Within r²SCAN molecular dynamics, a knocked-on tungsten atom in WSe2 (2H polytype, 6-fold Se-coordinated, 150-atom supercell at 0 K, r2SCAN+rVV10 lattice constants, recoil along [1 -0.71 -0.29 -0.73], 24° from the nearest bond direction, impact parameter 1.0 Å to the Se atom 2.3 Å ahead, single trajectory at a 27.1 eV recoil) is found to have a distance of the struck atom from its site (at 1062.2 fs) of 3.12 Å.
Within r²SCAN molecular dynamics, a knocked-on nitrogen atom in BN (hexagonal BN structure, atom with 3 B neighbours, 192 atoms at 0 K, lattice from r2SCAN+rVV10, recoil direction [0.16 -1 0.84 0.47] (60° from a bond), passing 1.0 Å from the N atom 4.2 Å along the path, one run with a 24.8 eV recoil) is found to have a distance of the struck atom from its site (at 27.23 fs) of 2.90 Å, a distance of the struck atom from its site (at 39.53 fs) of 3.38 Å, a distance of the struck atom from its site (at 60.14 fs) of 4.00 Å, a distance of the struck atom from its site (at 86.36 fs) of 3.92 Å and a distance of the struck atom from its site (at 132.57 fs) of 3.71 Å.
A knocked-on arsenic atom in AlAs (F-43m, no. 216) (single 29.7 eV recoil along [-0.2 -1 -0.57] in a 144-atom cell at 0 K, 4-fold Al coordination, launched 29° from the vector to a bonded neighbour, initial line of flight passing 1.2 Å from the Al atom 2.1 Å ahead) was studied in r²SCAN molecular dynamics, where its distance of the struck atom from its site (at 675.39 fs) equals 6.03 Å.